Calculations on CaY$_{2}$O$_{4}$ in Fd$\bar{3}$m with r²SCAN yield a static dielectric constant ε$_{0}$ of 12.6. Calculations on Hf4RhZn in P4/mmm (+3% biaxial strain in the (001) plane) with optB88-vdW yield a DOS within ~0.2 eV of E$_{F}$ of 0.627 states/eV per atom. With MACE-MPA-0 (machine-learned potential), we obtain for BaMgPdCd in Cm a mean atomic volume of 29.1 Å^3/atom. With GGA-PBEsol, we obtain for BaLaTi$_{2}$O$_{5}$ in P4/mmm a lowest ω$_{opt}$(Γ) (< 0 if imaginary) of 94.30 cm^-1, a phonon resistivity ρ$_{ph}$ perpendicular to c at T = 300 K of 25.16 μΩ cm, a phonon-induced electrical resistivity in the c direction at 300 K of 116.6 μΩ cm, an electron-phonon interaction constant lambda of 0.358 and an electron mean free path at 300 K of 7.056 nm. Calculations on MoAl2 in P4/mmm with GGA-PBEsol yield a ρ(300 K) of 20.1 μΩ cm. In experiments on MoAl2 (phase not stated), the resistivity is 241 μΩ cm (293 K). Calculations on ordered CuGa$_{0.5}$Al$_{0.5}$SSe in C2 with MACE-MPA-0 (machine-learned potential) (remark: without LO-TO splitting) yield a maximum zone-center phonon frequency (no LO-TO splitting) of 383 cm^-1. Calculations on AgInSe$_{2}$ in P$\bar{4}$m2 (at the lattice parameters of AgGaSe$_{2}$) with r²SCAN yield a theoretical bandgap of 0.40 eV. Experimentally, unstrained AgInSe2 (chalcopyrite, I-42d) has a band gap of 1.24 eV (direct). With SevenNet-0 (machine-learned potential), we obtain for V$_{3}$Mo$_{5}$ in P4/mmm an elastic stiffness coefficient c$_{44}$ of 2.91 GPa, a Poisson's ratio (Voigt–Reuss–Hill average) of 0.470, a polycrystalline longitudinal sound velocity of 5.394 km s⁻¹, a polycrystalline transverse sound velocity of 1.287 km s⁻¹ and a Θ$_{D}$ (elastic) of 177.8 K. With r²SCAN, we obtain for LiRh$_{2}$Ge in Immm a DOS within ~0.4 eV of E$_{F}$ of 0.257 states/eV per atom. Calculations on LiCo$_{2}$IO$_{6}$ in R3 with HSE yield a theoretical direct gap E$_{g}$,dir of 2.513 eV. Calculations on LaRu$_{2}$Ga$_{2}$B in P4/mmm with r²SCAN yield a DOS within ~0.2 eV of E$_{F}$ of 0.257 states/eV per atom, an isotropically averaged Drude plasma energy of 2.725 eV, a ħω_p,ab of 2.705 eV, a c-axis unscreened plasma energy of 2.765 eV, a direction-averaged ρλ of 30.95 10⁻¹⁶ Ω m² and a product of resistivity and electron mean free path in the ab plane of 29.37 10⁻¹⁶ Ω m². With SCAN+rVV10, we obtain for MgAu$_{2}$SiSSe$_{3}$ in Cm an E$_{form}$ of -0.47 eV/atom. Calculations on Al$_{3}$PAs$_{2}$ in Imm2 with LDA (remark: doubtful) yield an average electron effective mass of 0.31 m_0. Calculations on LiRb2TeF in No. 123 with LDA yield an average electron effective mass of 0.28 m_0. With GGA-PBEsol, we obtain for ScNiZn$_{4}$ in P$\bar{6}$m2 (at the lattice parameters of YNiZn$_{4}$) a DOS within ~0.2 eV of E$_{F}$ of 0.569 states/eV per atom, an isotropically averaged Drude plasma energy of 4.357 eV, a ħω_p,ab of 3.932 eV, a c-axis unscreened plasma energy of 5.103 eV, a direction-averaged ρλ of 12.50 10⁻¹⁶ Ω m² and a product of resistivity and electron mean free path in the ab plane of 14.20 10⁻¹⁶ Ω m². With GW (G₀W₀@PBE), we obtain for NaF$_{2}$H in P6$_{3}$/mmc a theoretical bandgap of 11.84 eV. Calculations on ordered Ga$_{0.75}$Al$_{0.25}$N in R3m (-1.6% [11$\bar{2}$0] uniaxial strain) with HSE yield a lowest ω$_{opt}$(Γ) (< 0 if imaginary) of 106.2 cm^-1. With r²SCAN, we obtain for RhGeO4 in Cmmm (+1% uniaxial strain along [010]) a lowest ω$_{opt}$(Γ) (< 0 if imaginary) of 139.2 cm^-1. Calculations on MgLaPd2Ge2 in P-3m1 with GGA-PBEsol yield an E$_{form}$ of -0.81 eV/atom. Calculations on K$_{2}$SbO$_{3}$F in I4mm with AM05 yield a mean atomic volume of 15.3 Å^3/atom. Calculations on Zr$_{2}$Si$_{3}$C$_{5}$ in Imm2 (at the lattice parameters of Ti$_{2}$Si$_{3}$C$_{5}$) with GGA-PBEsol yield a theoretical bandgap of 0.44 eV. Calculations on B2 VRu in Pm-3m with rSCAN yield a DOS within ~0.2 eV of E$_{F}$ of 1.552 states/eV per atom and a ⟨v$_{F}$⟩ of 3.137 10⁵ m/s. With PBEsol+DMFT, we obtain for LuRu$_{3}$B in Pm$\bar{3}$m a long-time d-shell moment in the paramagnet (maximum over sites) of 0.207 μ_B, a largest unscreened (instantaneous) d-shell local moment of 1.507 μ_B and a quasiparticle mass renormalization of 1.236. With LAK, we obtain for Rb$_{2}$ZrCl$_{6}$ in P$\bar{3}$m1 (remark: doubtful: it includes the strain energy of another functional's geometry) an E$_{form}$ of -2.35 eV/atom. With HSE, we obtain for ordered InP$_{0.5}$As$_{0.5}$ in R3m a theoretical direct gap E$_{g}$,dir of 0.771 eV. With r²SCAN+D3(BJ), we obtain for Sb$_{6}$S$_{3}$Se$_{2}$Te$_{4}$ in Cm a lowest ω$_{opt}$(Γ) (< 0 if imaginary) of -43.09 cm^-1. With PET-MAD-S 1.6 (machine-learned potential), we obtain for CsPbBiF$_{6}$ in P312 (remark: without LO-TO splitting) a maximum zone-center phonon frequency (no LO-TO splitting) of 417 cm^-1. With AM05, we obtain for CsIn2 in Imma a DOS within ~0.2 eV of E$_{F}$ of 0.805 states/eV per atom. With optPBE-vdW, we obtain for Zn6ZrO8 in Fm-3m an E$_{form}$ of -1.80 eV/atom. With r²SCAN, we obtain for ZnZrF$_{6}$ in R$\bar{3}$ a static dielectric constant ε$_{0}$ of 7.3. With GGA-PBEsol, we obtain for In$_{5}$P$_{2}$Bi$_{3}$ in I$\bar{4}$m2 an E$_{form}$ of 0.02 eV/atom. Calculations on Ti$_{2}$AuAg$_{3}$ in P4mm (at the lattice parameters of Sc$_{2}$AuAg$_{3}$) with mBEEF yield a net magnetic moment μ of 0.30 μB/atom.